DFT results

r²SCAN+rVV10 run on Pca21 ZrO2(100) on Im-3m W(100) (remark: this method missed its lab check) finished: film material's bulk static relative permittivity normal to the interface = 21.5, bulk ε∞,zz of the film material (z along the film normal) = 4.96